{"compound": "GaSr₅Zn₄", "space_group": "P4/mmm", "method": "r²SCAN", "worst-axis ρ0λ [×10⁻¹⁶ Ω m²]": 23.4}
{"compound": "As₂SY₃", "space_group": "P3̄m1", "method": "r²SCAN", "worst-axis ρ0λ [×10⁻¹⁶ Ω m²]": 23.9}
{"compound": "MnPdPt₂", "space_group": "P4/mmm", "method": "r²SCAN", "worst-axis ρ0λ [×10⁻¹⁶ Ω m²]": 8.55, "degree of spin polarization of the current [%]": 21}
{"compound": "Ba₆FO₅", "space_group": "C2/m", "method": "r²SCAN", "worst-axis ρ0λ [×10⁻¹⁶ Ω m²]": 41.0}
{"compound": "Ge₃La₂Zn₅", "space_group": "Ibam", "method": "r²SCAN", "worst-axis ρ0λ [×10⁻¹⁶ Ω m²]": 46.8}
{"compound": "AsGaSc₄Te₂", "space_group": "P2/m", "method": "r²SCAN", "worst-axis ρ0λ [×10⁻¹⁶ Ω m²]": 53.7}
{"compound": "Rb4PaNp3S8", "space_group": "R-3m", "method": "r2SCAN+rVV10", "worst-axis ρ0λ [×10⁻¹⁶ Ω m²]": 130, "degree of spin polarization of the current [%]": 100}
{"compound": "GeN₃Ti₄", "space_group": "P6₃/mmc", "method": "r²SCAN", "worst-axis ρ0λ [×10⁻¹⁶ Ω m²]": 14.0}